[PBEsol] InGa3Al2N6 (C222, orthorhombic), ε_biax = -1% in the (001) plane (remark: without LO-TO splitting): highest-frequency Γ mode without LO–TO splitting = 715 1/cm
[HSE12] LuMg2La (Fm-3m, cubic): N(E) within ~0.2 eV of E_F = 0.724 states/eV per atom, average Fermi velocity = 5.198 10⁵ m/s
[r2SCAN] Rb2TiWN4 (I-4), +1% biaxial strain in the (001) plane: CBM effective mass = 0.57 m₀
[LDA] HfNi7 (P-6m2, hexagonal) (remark: doubtful: it includes the strain energy of another functional's geometry): formation enthalpy = -0.2 eV per atom
[PBEsol] Ca2HgO3 (Immm, orthorhombic) (remark: without LO-TO splitting): highest-frequency Γ mode without LO–TO splitting = 387 1/cm
[PBEsol] pyrochlore Y2V2O7, ε_biax = +0.75% in the (111) plane: N(E) within ~0.4 eV of E_F = 0.478 states/eV per atom, spin polarization around the Fermi energy = 98.02 %, largest atomic spin magnetic moment = 0.841 μB, E_strain = 1.188 meV per atom, average in-plane stress (tensile positive) = 2.428 GPa
[r2SCAN] Ga7NAs6 (R3m): density = 5.340 g cm⁻³, mean nearest-neighbour distance = 2.344 Å, a = 3.915 Å, c = 66.88 Å, mean radius of the first coordination shell around the gallium site = 2.393 Å
[HSE06] TiCuSi (P63/mmc): bulk modulus B_0 = 158 GPa